Cu₇Nb₆ (R-3m), (10-11) face, 12.6 Å film | r2SCAN meta-GGA | γ_surf: 2.30 J/m^2
Ir₅Ti₄Sc (P4/mmm), (110) face, 6.2 Å film | SevenNet-l3i5 (machine-learned potential) | γ_surf: 1.59 J/m^2
In₂Hf₆N (P-3m1), (0001) face, 5.1 Å film | vdW-DF3-opt2 (remark: doubtful: it includes the strain energy of another functional's geometry) | γ_surf: 1.88 J/m^2
rutile molybdenum dioxide (P4₂/mnm), (110) face, 13.1 Å film | r2SCAN meta-GGA | γ_surf: 1.22 J/m^2
Zn₂SiO₄ (zinc silicate) (I-42m), (100) face, 11.8 Å film | SCAN (remark: doubtful: it includes the strain energy of another functional's geometry) | γ_surf: 1.04 J/m^2
ZnTi₂N (Cmcm), (001) face, 4.1 Å film | r2SCAN meta-GGA | γ_surf: 1.76 J/m^2
HfPd5In4 (P4/mmm), (110) surface, 7.0 Å film | BEEF-vdW (remark: doubtful: it includes the strain energy of another functional's geometry) | γ_surf: 0.86 J/m^2
Hg₂CdSTe₂ (Imm2), (100) face, 11.2 Å film | DFT (PBEsol) | γ_surf: 0.22 J/m^2
delafossite silver indium oxide (R-3m), (10-10) face, 5.7 Å film | WC (remark: doubtful: it includes the strain energy of another functional's geometry) | γ_surf: 1.28 J/m^2
TaRh2Ni (I4/mmm), (100) surface, 3.9 Å film | mBEEF (remark: doubtful: it includes the strain energy of another functional's geometry) | γ_surf: 2.40 J/m^2
MnP-type nickel monosilicide (Pnma), (001) face, 5.5 Å film | HSE06 hybrid DFT (remark: doubtful: it includes the strain energy of another functional's geometry) | γ_surf: 1.98 J/m^2
ScNi5Al4 (P4/mmm), (110) surface, 6.1 Å film | HSE06 hybrid DFT (remark: doubtful: it includes the strain energy of another functional's geometry) | γ_surf: 1.59 J/m^2
ZrSc₄N₅ (Immm), (010) face, 6.7 Å film | HSE06 hybrid DFT (remark: doubtful: it includes the strain energy of another functional's geometry) | γ_surf: 1.46 J/m^2
InScYN₃ (P4/nmm), (001) face, 13.9 Å film | HISS (remark: doubtful: it includes the strain energy of another functional's geometry) | γ_surf: 0.90 J/m^2
SnMn (P6/mmm), (10-11) face, 10.6 Å film | HSE06 hybrid DFT (remark: doubtful: it includes the strain energy of another functional's geometry) | γ_surf: 0.62 J/m^2
Al₃ZnCo₂ (P4/mmm), (110) face, 8.1 Å film | r2SCAN+rVV10 | γ_surf: 1.83 J/m^2